DFT results

rev-vdW-DF2 run on Ru(CO)4 on Ru(0001) with 5.0 preadsorbed O atoms per nm², simulation cell of 1.59 nm² in the surface plane (remark: a ligand is bound by another atom than usual) finished: shortest bond from adsorbate Ru to surface Ru = 2.60 Å, shortest interfacial C–Ru bond, adsorbate C to surface Ru = 2.08 Å, shortest interfacial O–Ru bond, adsorbate O to surface Ru = 2.16 Å, length of the longest Ru-C bond within the adsorbed species = 1.97 Å, length of the longest C-O bond within the adsorbed species = 1.25 Å, Ru–O bond length in the adsorbate = 2.34 Å